{"compound": "Ge2SSe2Sn", "space_group": "P3m1", "system": "neutral Sn-on-Ge antisite (next to 3 S and 3 Se), 24-atom host supercell, chemical potentials taken from the elemental phases", "method": "PBEsol", "defect formation enthalpy ΔHf [eV]": -0.31}
{"compound": "Ga3AlAs4", "space_group": "P1", "system": "neutral As interstitial, 32-atom cell, from the pure elements", "method": "PBE", "defect formation enthalpy ΔHf [eV]": 3.25}
{"compound": "ordered Hf0.9Zr0.1", "space_group": "P-6m2", "system": "neutral Zr-site vacancy, 40-atom supercell, Zr-rich conditions", "method": "PBE", "remark": "doubtful: it includes the strain energy of another functional's geometry", "defect formation enthalpy ΔHf [eV]": 1.84}
{"compound": "ordered Hf0.125Ti0.875Si", "space_group": "Pm", "system": "neutral Si-site vacancy (site 7 of 8), 32-atom host supercell, chemical potentials taken from the elemental phases", "method": "PET-OMat-S (machine-learned potential)", "defect formation enthalpy ΔHf [eV]": 2.32}